Computed values

Ti5Al2 intermetallic in C2/m, monoclinic, at 3 GPa
functional: EAM (force field)
remark: doubtful: it relaxed to a cell whose proportions differ from the given one's by over 8%; without LO-TO splitting
highest phonon wavenumber at q = 0 (without LO–TO splitting): 382 cm-1

Cs2GeCl5I in I4mm, tetragonal
functional: r²SCAN+D3(BJ)
remark: without LO-TO splitting
highest phonon wavenumber at q = 0 (without LO–TO splitting): 299 cm-1

BaPdLiGa in R3m
functional: PET-OMat-S (machine-learned potential)
remark: without LO-TO splitting
highest phonon wavenumber at q = 0 (without LO–TO splitting): 350 cm-1

cadmium mercury sulfide (CdHgS2) in C2, monoclinic, (010) in-plane biaxial strain of +2.4%, no out-of-plane cell relaxation
functional: r2SCAN
remark: without LO-TO splitting
highest phonon wavenumber at q = 0 (without LO–TO splitting): 327 cm-1